{"compound": "LiPbCoH6", "space_group": "No. 156", "method": "PBEsol+DMFT", "largest long-lived d-shell local moment in the paramagnetic state [μB]": 0.000, "maximum instantaneous local moment of a d shell [μB]": 1.232}
{"compound": "CdPbF6", "space_group": "R-3", "system": "at 6 GPa", "method": "r²SCAN", "cell volume per atom [A^3/atom]": 13.5}
{"compound": "Rh2Pd3", "space_group": "No. 166", "system": "under 2 GPa", "method": "r²SCAN", "change in cell volume [%]": -0.894}
{"compound": "Pb2Sn2MgCdTe6", "space_group": "No. 5", "method": "r²SCAN", "mean Te-site bond distance (CN = 6) [Å]": 3.166}
{"compound": "CaMgZnSi2", "space_group": "No. 119", "system": "at the lattice parameters of CaAgZnSi2", "method": "MACE-MPA-0 (machine-learned potential)", "modulus of rigidity (Hill average) [GPa]": 35.25, "Young's modulus (Voigt–Reuss–Hill average) [GPa]": 90.89, "elastic stiffness coefficient c11 [GPa]": 120.1, "elastic stiffness coefficient c12 [GPa]": 25.75, "elastic stiffness coefficient c13 [GPa]": 54.42, "elastic stiffness coefficient c33 [GPa]": 153.6}
{"compound": "TaCu5", "space_group": "No. 189", "method": "r²SCAN", "density of states within about 0.2 eV of the Fermi energy [states/eV per atom]": 0.408}
{"compound": "SbInPAs", "space_group": "No. 160", "system": "under 1 GPa", "method": "LDA", "density of states within about 0.2 eV of the Fermi energy [states/eV per atom]": 0.192, "average band velocity magnitude at E_F [10⁵ m/s]": 4.697}
{"compound": "BaBi2S4", "space_group": "No. 63", "method": "r²SCAN", "cell volume per atom [A^3/atom]": 27.6}
{"compound": "IrRh6Cd", "space_group": "No. 123", "system": "at the lattice parameters of IrRh6Zn", "method": "PET-OMAD-S (machine-learned potential)", "modulus of rigidity (Hill average) [GPa]": 156.2, "Young's modulus (Voigt–Reuss–Hill average) [GPa]": 401.4, "elastic stiffness coefficient c11 [GPa]": 482.9, "elastic stiffness coefficient c12 [GPa]": 224.8, "elastic stiffness coefficient c13 [GPa]": 234.6, "elastic stiffness coefficient c33 [GPa]": 442.8}
{"compound": "CAuClSe", "space_group": "No. 63", "system": "-1% (010) biaxial strain", "method": "r2SCAN0", "calculated minimum direct band gap [eV]": 3.884}
{"compound": "Zr4CoPdP2", "space_group": "No. 6", "method": "r²SCAN", "density of states within about 0.2 eV of the Fermi energy [states/eV per atom]": 0.632}
{"compound": "BaSrScRuO6", "space_group": "F-43m", "method": "PBEsol+SOC", "remark": "not the ground state", "density of states within about 0.2 eV of the Fermi energy [states/eV per atom]": 0.288, "largest local magnetic moment (spin contribution) [μB]": 1.668, "maximum absolute site-resolved orbital moment m_orb [μB]": 0.031}